Within optB88-vdW, Sr2HfSnO6 (C2/m, no. 12) is found to have a calculated smallest direct gap of 3.581 eV.